First-principles data

Q: What does harmonic transition-state theory on optB88-vdW//rev-vdW-DF2 give for the reaction MoHOCl3* → MoOCl3* + H* on Mo(110) (remark: the same calculation in rev-vdW-DF2 missed its lab check on barriers; only an estimate, as no saddle converged)?
A: The log10 kf(200 °C) in s⁻¹ is 9.4, the log10 kf(300 °C) in s⁻¹ is 10.1, the log10 kf(400 °C) in s⁻¹ is 10.6 and the log10 of the backward rate constant in site⁻¹ s⁻¹ at 300 °C and unit coverages is 5.6.

Task: estimate the harmonic transition-state theory on r2SCAN+rVV10//rev-vdW-DF2 result for the surface reaction C2H2(ads) + O(ads) → CHC(ads) + OH(ads) on Ru(10-15) (remark: the same calculation in rev-vdW-DF2 missed its lab check on barriers).
Answer: log10 of the forward rate constant in s⁻¹ at 200 °C, per site at unit coverages -3.5, log10 of the forward rate constant in s⁻¹ at 300 °C, per site at unit coverages -0.6, log10 of the forward rate constant in s⁻¹ at 400 °C, per site at unit coverages 1.4 and log10 of the backward rate constant in site⁻¹ s⁻¹ at 300 °C and unit coverages -2.0